Simulation summary

Within ωB97X-D3(BJ), gaseous VF4⁺ (singlet, cation of: vanadium tetrafluoride) is found to have a distance from the vanadium centre to a ligand fluorine atom of 1.643 Å, a smallest F–V–F bond angle of 109 ° and a maximum bond angle θ(F-V-F) of 110 °.